Simulation summary

crystal & space group & theory & result & expt. \\
\hline
Cd3HgTl4Cl4 & I-42m & r2SCAN & density 6.974 g cm⁻³; average nearest-neighbor distance 3.030 Å; lattice parameter along the a axis 6.166 Å; unit cell dimension c 18.75 Å; average distance from Hg to its 4 nearest neighbors 3.083 Å; average distance from Cd to its 4 nearest neighbors 3.083 Å & - \\
FeIrSi$_{2}$ & P4/mmm, No. 123 & r2SCAN & density 10.67 g cm⁻³; average nearest-neighbor distance 2.498 Å; lattice parameter along the a axis 3.870 Å; unit cell dimension c 3.161 Å; average distance from the Ir site to its 8 nearest neighbors 2.498 Å & - \\
TaNi$_{2}$B$_{4}$ & Immm, No. 71 & r2SCAN & density 9.451 g cm⁻³; average nearest-neighbor distance 1.937 Å; lattice parameter along the a axis 3.028 Å; unit cell dimension b 3.182 Å; unit cell dimension c 12.46 Å; average distance from the Ni site to its 7 nearest neighbors 2.194 Å & - \\
TiMoCN & P$\bar{6}$, No. 174 & r2SCAN & density 6.510 g cm⁻³; average nearest-neighbor distance 2.042 Å; lattice parameter along the a axis 5.148 Å; unit cell dimension c 5.662 Å; first-shell ⟨d⟩ at the Ti site 2.123 Å & - \\
Au$_{2}$Cd$_{3}$ & R$\bar{3}$m, No. 166 & r2SCAN & density 12.54 g cm⁻³; average nearest-neighbor distance 2.921 Å; lattice parameter along the a axis 3.063 Å; average distance from the Cd site to its 12 nearest neighbors 3.031 Å & - \\
Ti$_{3}$MoRu$_{2}$ & Cmmm, No. 65 & r2SCAN & density 8.259 g cm⁻³; average nearest-neighbor distance 2.655 Å; lattice parameter along the a axis 4.383 Å; unit cell dimension b 13.21 Å; unit cell dimension c 3.067 Å; first-shell ⟨d⟩ at the Ti site 2.765 Å & - \\
Rb2K2Sr3CaSb4 & Fmm2 & r2SCAN & density 3.261 g cm⁻³; average nearest-neighbor distance 3.356 Å; lattice parameter along the a axis 11.20 Å; unit cell dimension b 11.21 Å; unit cell dimension c 16.86 Å; average distance from Ca to its 4 nearest neighbors 3.207 Å & - \\
CdAlAsO & Pca2$_{1}$, No. 29 & HSE06 & density 5.051 g cm⁻³; average nearest-neighbor distance 2.069 Å; lattice parameter along the a axis 6.610 Å; unit cell dimension b 7.211 Å; unit cell dimension c 6.354 Å; average distance from Cd to its 3 nearest neighbors 2.309 Å & - \\
Sc$_{2}$RuNi & Fm$\bar{3}$m, No. 225 & r2SCAN & density 6.486 g cm⁻³; average nearest-neighbor distance 2.748 Å; lattice parameter along the a axis 6.347 Å; average distance from the Ni site to its 8 nearest neighbors 2.748 Å & - \\
Mg2ZnCdPt2O8 & Imm2 & r2SCAN & density 7.617 g cm⁻³; average nearest-neighbor distance 2.011 Å; lattice parameter along the a axis 6.017 Å; unit cell dimension b 6.228 Å; unit cell dimension c 8.664 Å; average distance from Zn to its 4 nearest neighbors 2.038 Å & - \\
MgCdZnTe$_{3}$ & Imm2, No. 44 & r2SCAN & density 4.986 g cm⁻³; average nearest-neighbor distance 2.738 Å; lattice parameter along the a axis 4.494 Å; unit cell dimension b 4.503 Å; unit cell dimension c 19.25 Å; average distance from the Te site to its 4 nearest neighbors 2.764 Å & - \\
Li$_{4}$AuBr$_{5}$ & R3m, No. 160 & r2SCAN & density 4.005 g cm⁻³; average nearest-neighbor distance 2.529 Å; lattice parameter along the a axis 4.171 Å; unit cell dimension c 51.53 Å; average distance from the Au site to its 4 nearest neighbors 2.681 Å & - \\
CsKRb$_{2}$Mg$_{4}$Sb$_{4}$ & I4mm, No. 107 & r2SCAN & density 3.729 g cm⁻³; average nearest-neighbor distance 3.190 Å; lattice parameter along the a axis 6.908 Å; unit cell dimension c 17.31 Å; average distance from Cs to its 18 nearest neighbors 4.244 Å; average distance from K to its 18 nearest neighbors 4.197 Å & - \\
Pd2Cu2Zn & I4/mmm & r2SCAN & density 10.25 g cm⁻³; average nearest-neighbor distance 2.539 Å; lattice parameter along the a axis 2.909 Å; unit cell dimension c 15.51 Å; average distance from the Cu site to its 12 nearest neighbors 2.658 Å & - \\
niobium diphosphide & Immm, No. 71 & r2SCAN & density 5.254 g cm⁻³; average nearest-neighbor distance 2.450 Å; lattice parameter along the a axis 3.369 Å; unit cell dimension b 4.745 Å; unit cell dimension c 12.25 Å; average distance from the Nb site to its 8 nearest neighbors 2.602 Å & NbP2 (C2/m): density 5.392 g/cm³ (X-ray) \\
Ga$_{2}$Al$_{5}$P$_{7}$ & R3m, No. 160 & r2SCAN & density 2.845 g cm⁻³; average nearest-neighbor distance 2.368 Å; lattice parameter along the a axis 3.869 Å; unit cell dimension c 66.33 Å; average distance from the P site to its 4 nearest neighbors 2.369 Å & - \\